## BaMg5Pt2 in #71, (010)-oriented surface, 8.2 Å film
hybrid DFT (HSE06) results
remark: doubtful: it includes the strain energy of another functional's geometry
surface energy per unit area: 0.7 J m⁻²